Simulation summary

We ran DFT-r2SCAN on an O atom (bonded to 3 Ga; 2.74 Å from the defect) at interstitial H (charge +1; as a hydroxyl; nearest metals Ga at 2.3 Å, In at 2.5 Å, In at 2.8 Å, In at 3.1 Å and Zn at 3.2 Å) in a-InGaZnO4 (cooling rate 3 K/ps) (remark: such values missed their lab check; a learned potential made the glass) and found that its quadrupole coupling C_Q of ¹⁷O is 5.31 MHz and its field-gradient asymmetry η is 0.59.